Calculations on a Ga atom (bonded to 4 O; 3.41 Å from the defect) at an O vacancy holding one H (charge +1; as H on metal; the missing O was bonded to 1 In, 1 Ga and 1 Zn; nearest metals Ga at 2.0 Å, In at 2.1 Å, Zn at 2.7 Å, In at 3.1 Å and Ga at 3.4 Å) in amorphous InGaZnO4 (cooled at 270 K/ps) with HSE06 on r2SCAN geometries (remark: such values missed their lab check; a learned potential made the glass) yield a quadrupole coupling C_Q of ⁷¹Ga of -13.8 MHz.
Calculations on F2 on α-cristobalite SiO2(101) with 4.9 single silanols per nm² (coverage 0.61 per nm², intact) with r2SCAN+rVV10 (remark: at best metastable, as a reacted form is lower in r2SCAN+rVV10) yield a net Bader charge on the adsorbate of -0.04 e and a vacuum level shift on adsorption of -0.01 eV.